Computed values

With r²SCAN with HSE06 band edges, we obtain for substitutional zirconium on the lanthanum site in La<sub>2</sub>MgNiO<sub>6</sub> (R-3, No. 148) (remark: further charges may be stable) an emission FWHM at 300 K for hole capture in charge state 0 of 0.50 eV.
With DD-RSH-CAM, we obtain for hydrogen at an interstitial site in Ba<sub>2</sub>Si<sub>5</sub>N<sub>8</sub> (Pmn2<sub>1</sub>, No. 31) a (+/−) CTL above the VBM of 3.16 eV and a (+/−) CTL below the CBM of 1.75 eV.
Calculations on the (100) surface plane of SrCa<sub>2</sub>Ag (Cmcm, No. 63) (top layer SrCa<sub>2</sub>Ag, then SrCa<sub>2</sub>Ag) with DFT-r2SCAN yield a work function of 2.76 eV.
Calculations on an oxygen self-interstitial in Y<sub>3</sub>IrO<sub>6</sub> (R-3, No. 148) with r²SCAN with HSE06 band edges (remark: further charges may be stable) yield an acceptor ionization energy (0/−) of 1.10 eV, a (0/−) CTL below the CBM of 2.75 eV, a (−/2−) CTL above the VBM of 1.29 eV and a (−/2−) CTL below the CBM of 2.56 eV.
Calculations on H vacancy in C6H4Ag2N2O5 (P21/c) (site 4e at 0.16 0.51 0.37) with r²SCAN+rVV10 with HSE06 band edges yield a (+/0) CTL above the VBM of 0.57 eV, a donor ionization energy (+/0) of 2.32 eV, an acceptor ionization energy (0/−) of 1.57 eV and a (0/−) CTL below the CBM of 1.32 eV.
With r²SCAN on a learned potential's paths, we obtain for aluminum hopping between interstitial positions in CaAl<sub>2</sub>Ge<sub>2</sub> (P-3m1, No. 164) (path: the easiest that leads in all three directions) an activation energy for migration in all three dimensions of 2.57 eV.
Calculations on electron self-trapping in ordered Ba<sub>1.5</sub>Sr<sub>0.5</sub>ZnWO<sub>6</sub> (R3m, No. 160) with DFT-r2SCAN yield an E<sub>trap</sub> of 0.46 eV, an energy level below the conduction band minimum of 1.37 eV and a structural distortion energy ΔE<sub>dist</sub> of 0.91 eV.
With DFT-r2SCAN, we obtain for the (100) surface plane of cubic Ni<sub>4</sub>N (top layer Ni<sub>2</sub>N, then 2 Ni) a work function of 5.06 eV.